hybrid DFT (HSE06) run on orthorhombic RhNb in #51, substitutional Ag on the Rh site (Ag(Rh)) (site 1 of 2), 1 in every 12 substituted finished: substitution energy = 2.1 eV